First-principles data

1. TiP (titanium phosphide) in I41md: PET-OMat-S (machine-learned potential) volume 15.5 Å³/atom
2. RhPt4Cu7 intermetallic in P-3m1, point defect Au_Cu (site 4 of 4), 14.3% Au: HSEsol density of states within about 0.4 eV of the Fermi level 0.398 states/eV per atom
3. FeCoNi3 intermetallic in R3m: PET-OMat-S (machine-learned potential) volume 10.9 Å³/atom
4. Pt4Cu5Ge in P-1, (100) surface, 8.5 Å film: DFT-LDA work function 5.03 eV
5. PdAl2 intermetallic in Pnma, point defect Ag_Pd, 1 in 8: GGA-PBEsol density of states within about 0.4 eV of the Fermi level 0.251 states/eV per atom
6. LaYNiCu intermetallic in Amm2, (010) slab, 7.5 Å film: r²SCAN surface energy 1.11 J/m2
7. SnGe2Si4 in Imm2, neutral Sn vacancy (next to 2 Ge and 2 Si), 28-atom cell, from the pure elements: MACE-MPA-0 (machine-learned potential) formation energy 1.85 eV
8. Zr6In2N in Fm-3m, (111) surface, 15.4 Å film: optPBE-vdW (remark: doubtful: it includes the strain energy of another functional's geometry) surface energy 1.64 J/m2
9. BaZnO2 in Pna21, (100) surface, 9.5 Å film: HSE mean distance to the nearest neighbour 2.056 Å, distance between the film's outermost nuclei 8.453 Å, shortest distance between two atoms 1.883 Å
10. MgIr4Zn2Ga in P4/mmm, neutral Ga-on-Zn antisite (site 2 of 2), 32-atom cell: TM density of states within about 0.4 eV of the Fermi level 0.495 states/eV per atom
11. Sc4Mn4PbSi3 in I4mm: MACE-MPA-0 (machine-learned potential) volume 17.5 Å³/atom
12. Ga6AlAs6Sb in R3m, neutral As vacancy (site 5 of 6), 42-atom cell: rev-vdW-DF2 calculated gap between filled and empty levels 0.000 eV
13. MgNbRuAl in F-43m: HSE electron effective mass 0.33 m_e
14. W3MoO8 (tungsten molybdenum oxide) in Cm, neutral point defect V_O (site 4 of 8), 36-atom cell, from the pure elements: r²SCAN formation energy 4.92 eV
15. SrRuSn3 in I4mm, (100) surface, 9.6 Å film: r²SCAN mean distance to the nearest neighbour 2.756 Å, distance between the film's outermost nuclei 7.529 Å, shortest distance between two atoms 2.550 Å
16. VW3S4Se4 in P3m1: r2SCAN+D3(BJ)-ATM density of states within about 0.4 eV of the Fermi level 0.107 states/eV per atom, spin polarisation near the Fermi level -40.03 %, largest spin moment on one atom 0.973 μB
17. Fe12Pd3Pt intermetallic in Im-3m: GGA-PBEsol magnetic moment 2.07 μB/atom
18. Au3Ag3Al2 intermetallic in P-62m, point defect Cu_Au, 1 in 9: HSE substitution energy 0.38 eV
19. CuSn4 intermetallic in Ccce: MACE-MPA-0 (machine-learned potential) formation energy 0.03 eV/atom
20. CrAl8 intermetallic in I4/mmm, neutral point defect Cr_Al (next to 11 Al and 1 Cr), 27-atom cell: r²SCAN density of states within about 0.4 eV of the Fermi level 0.451 states/eV per atom, spin polarisation near the Fermi level -9.19 %, largest spin moment on one atom 3.080 μB
21. YAgZrS4 (yttrium silver zirconium sulfide) in Imma, point defect Bi_S (next to 1 Ag, 2 Y and 1 Zr), 1 in 16: MS-B86bl (remark: doubtful) net spin moment of the cell 0.330 μB, largest spin moment on one atom 0.102 μB
22. PdCo2Ge2 (palladium cobalt germanide) in P4/mbm, (101) slab, 8.8 Å film: HSE (remark: doubtful: it includes the strain energy of another functional's geometry) surface energy 0.20 J/m2
23. Ti2Bi in I4/mmm, Sn substituting for Bi, 1 in 10: r²SCAN lattice constant a 4.117 Å, lattice constant c 14.35 Å, mean distance from the doped site to its 9 nearest neighbours 2.859 Å, change in volume per atom -0.903 %
24. NiSn2 intermetallic in Pnma, (010) slab, 6.0 Å film: HSE (remark: doubtful) density of states within about 0.2 eV of the Fermi level 0.452 states/eV per atom